Simulation summary

At the DFT (r2SCAN) level, Cu on Dy's site in Dy2O3 (space group Ia-3) (on the 8a site with 6 O neighbours at a mean 2.28 Å) (remark: the spin is unsure) shows a number of unpaired spins in the +2 charge state (4f electrons not counted) of 0.0, a number of unpaired spins in the +1 charge state (4f electrons not counted) of 1, a number of unpaired spins in the 0 charge state (4f electrons not counted) of 2, a number of unpaired spins in the -1 charge state (4f electrons not counted) of 1 and a number of unpaired spins in the -2 charge state (4f electrons not counted) of 0.0.